Q: What does optB88-vdW//rev-vdW-DF2 give for cleavage of adsorbed SiO into coadsorbed O and Si on an Mo(110) surface with a preexisting Si coverage of 16.9 nm⁻² (simulation cell of 1.12 nm² in the surface plane) (remark: the same calculation in rev-vdW-DF2 missed its lab check on clean surfaces' barriers; the barrier may be too high, as the path starts above the reactants' lowest state)?
A: The E_a from the adsorbed reactant is 0.60 eV, the TS energy vs. gas-phase reactant is -1.41 eV and the transition-state destabilization relative to the clean surface, both energies referenced to the gas (positive = less stable) is 1.75 eV.

Q: What does optB88-vdW//rev-vdW-DF2 give for the reaction Ru(CH3C(O)CHC(CH2)O)* → Ru* + CH3C(O)CHC(CH2)O* on Ru(0001) (remark: the same calculation in rev-vdW-DF2 missed its lab check)?
A: The E_a from the adsorbed reactant is 0.51 eV.